Simulation summary

Q: What does HSE06 give for Cs2PaI6 (Fm-3m)?
A: The calculated E_gap is 3.16 eV.

Q: What does HSE06 give for NaLiUBr6 (P-31c, no. 163)?
A: The calculated E_gap is 3.12 eV.

Task: estimate the HSE06 result for Sr3CuPtO6 (C2/c, no. 15).
Answer: calculated E_gap 3.29 eV

Task: estimate the HSE06 result for K3CeU2S6 (C2/m, no. 12).
Answer: calculated E_gap 0.79 eV